crystal & space group & case & theory & remark & result \\
\hline
F on O's site in amorphous In-Ga-Zn oxide (In:Ga:Zn = 1:3:2) & - & at an O site originally bonded to Ga at 1.86 Å, Ga at 1.87 Å, Ga at 2.19 Å, In at 2.30 Å & r2SCAN meta-GGA & a learned potential made the glass; not checked against measurements; one site in one model; the ion has left its site, so it's more like an interstitial near a neutral vacancy & transition level ε(+1/-1) measured down from the CBM -0.44 eV \\
p(2×1)-O/Mo(110) (0.5 ML, threefold hollow) & - & C atom (in C2H5O; bonded to 3 H and C) of reacted SiMe3(OEt) (split into C3H9Si (on O) and C2H5O (on Mo)), surface concentration Γ = 0.89 nm⁻² & r2SCAN ΔSCF on r2SCAN+rVV10 geometries & not checked against measurements; other products may be lower & core-level C 1s binding-energy shift (relative to C bonded to 3 H and C in gaseous SiMe3(OEt), after adding the adsorbate-free surface's work function) -0.43 eV; initial-state part of the C 1s shift (relative to C bonded to 3 H and C in gaseous SiMe3(OEt), after adding the adsorbate-free surface's work function) 1.44 eV; final-state (screening) part of the C 1s shift (relative to C bonded to 3 H and C in gaseous SiMe3(OEt), after adding the adsorbate-free surface's work function) -1.87 eV \\
Rh(211): cyclo[C(CH2CH3)CH2CH2CH2CH2]* → cyclo[C(CH2CH3)CH2CH2CH2CH]* + H* & - & - & rev-vdW-DF2 & not checked against measurements & ΔE_rxn (species adsorbed separately) -0.70 eV \\
the reaction ZnCl* → Zn* + Cl* on Ir(111) & - & - & harmonic transition-state theory on RPBE//rev-vdW-DF2 & - & log₁₀ of the forward rate constant k_f (s⁻¹) at 200 °C 2.7; log₁₀ of the forward rate constant k_f (s⁻¹) at 300 °C 4.3; log₁₀ of the forward rate constant k_f (s⁻¹) at 400 °C 5.4; log₁₀(k_−1/s⁻¹), reverse step, per site with θ = 1 for each reacting adsorbate, T = 300 °C 11.4 \\
single C atom on a freestanding h-BN monolayer with one N vacancy & - & the relaxed defect's two sides differ, and one is called the upper & RPBE-D3(0) on r2SCAN+rVV10 geometries & barely checked against measurements & E_ads at the preferred site (vs. isolated atom, > 0 if bound) 10.42 eV \\
zinc-blende AlP & F-43m & Cu on Al's site, charge -2, no free-carrier scattering, 1e20 defects/cm³ & PBEsol (partly with r2SCAN force constants) + T-matrix and Boltzmann transport & the same calculation in r2SCAN missed its lab check on dopants that give free carriers & LTC at 300 K with the defect modelled solely by its mass difference ΔM 57.4 W/(m K) \\
interstitial B at the RhAl(110)/O-terminated α-quartz SiO2(0001) interface & - & solute coverage 1 atom per 1.25 nm², 10:6 coincidence cell, 0° rotation, SiO2 strained 0.9% and -1.1% & DFT (PBEsol) & the same calculation in r2SCAN missed its lab check; an idealized interface, with no sites tried inside the SiO2; the partner has distorted; a lower structure may exist; the conductor would break within itself first; the fracture surfaces are metastable; the bare oxygen-rich face may have a lower form & Rice-Wang change in work of separation per solute atom, solute on the RhAl fracture surface (negative if embrittling) 0.02 eV \\
gas-phase ion-pair formation e⁻ + SnMe2(NMe2) → SnMe2⁺ + NMe2⁻ + e⁻ & - & - & ωB97M-V//ωB97X-D3(BJ) & not checked against measurements & reaction threshold energy from thermochemistry at 0 K 8.73 eV \\
the gas-phase dissociation WO2(NMe2) → WO2 + NMe2 & - & - & B2GP-PLYP-D3(BJ)//ωB97X-D3(BJ) & not checked against measurements & energy required to break the bond at T = 0 K 4.44 eV \\
CF3COOH on low-cristobalite SiO2(101) with OSiMe3 and OH densities of 2.4 and 2.4 per nm², respectively & - & undissociated, 0.61 molecules/nm² & r2SCAN+rVV10 & distant slab atoms move, so it may depend on the cell's size; one of several forms of this termination; at best metastable, as a reacted form is lower in r2SCAN+rVV10 & Bader charge on the adsorbate (net, positive for electron loss) -0.05 e; vacuum level shift ΔE_vac due to adsorption 0.21 eV \\
β-Si3N4 & P63/m & B on Si's site next to C on N's site, charge -1, spin 1/2, on the N site with 3 Si at a mean 1.73 Å, about Cs symmetry, nucleus: N with 1 B at 1.62 Å and 2 Si at 1.71 to 1.72 Å, 2.65 Å from the atom with the most spin, mean of 2 alike & r2SCAN on HSE06 geometries & in a test radical the isotropic part was over 25% off the all-electron value & isotropic part of the nitrogen-14 hyperfine tensor 7.82 MHz; axial part b of the ¹⁴N hyperfine interaction (A∥ = a_iso + 2b) 1.23 MHz \\
gas-phase reaction CH3CH(CH3)NCHCHO → CH3CHNCHCHO + CH3 & - & - & a collision-limit estimate on PBE0-D3(BJ) with Lindemann falloff & not checked against measurements & log10(k_max / s⁻¹) at 300 °C in 100 Pa N2, with k_max an upper bound on the rate constant -5.7 \\
a-Al2O3 with a surface OH coverage of 7.2 per nm² & - & reaction Ru(tmm)(CO)3 → Ru(tmm)(CO)2* + CO (Ru(tmm)(CO)3 = tricarbonyl(trimethylenemethane)ruthenium) at a full inhibitor layer of aniline (bound by aniline + OH* → C6H6N* + H2O; 4.5 per nm²), 1.11 nm² surface unit cell, gas-phase pressure of 10 Pa & transition-state theory on HSE06-D3(BJ)//r2SCAN+rVV10 & not checked against measurements; a surface atom is drawn up, over an unknown barrier; from a constrained structure, not a true saddle; one patch of a glass that a learned potential made; the slab has a lower form; with estimated vibrations & Arrhenius parameter E_a for the rate constant from the adsorbed state at 250 °C 6.77 eV; log k (base 10, k in s⁻¹) for the surface reaction from the adsorbed state at 250 °C -51.8; decadic logarithm of the reaction probability per incident molecule at 250 °C -65.6 \\
SiH2(NHtBu)2 adsorbed on Si(111), with one H on each top Si atom & - & undissociated, 0.65 molecules/nm² & HSE06-D3//r2SCAN+rVV10 & not checked against measurements & electronic adsorption energy ΔE_ads, exothermic negative -0.63 eV \\
amorphous In-Ga-Zn-O (In:Ga:Zn = 1:1:2) & - & O atom (bonded to 2 In and 1 Ga; to 2 In, 1 Ga and 1 Zn without the defect; 3.10 Å from the defect) at an O vacancy holding two H (charge +2; as one H on metal and a hydroxyl; the missing O was bonded to 1 In and 3 Zn; nearest metals Zn at 2.0 Å, Zn at 2.0 Å, In at 2.1 Å, Zn at 2.4 Å and Zn at 3.6 Å) & r2SCAN meta-GGA & such values missed their lab check; a learned potential made the glass & ¹⁷O quadrupole coupling constant (C_Q) 5.20 MHz; quadrupolar asymmetry parameter η_Q 0.41 \\
Si vacancy with added 3 H near the interface of SiO2 on Si(001) (model 3) & - & 3.4 Å from interface 1 on the Si side & HISS & one site in one model; a nearby site is lower; a lower state of another sort isn't counted; includes a wider rearrangement of the stack; not checked against measurements & binding energy of 3 H relative to free atoms (positive = bound), in charge state 0 before and after 9.22 eV; binding energy (positive if bound) relative to 3 free H atoms (Fermi level at the VBM of Si) 9.38 eV; binding energy (positive if bound) relative to 3 free H atoms (Fermi level at mid-gap of Si) 9.22 eV \\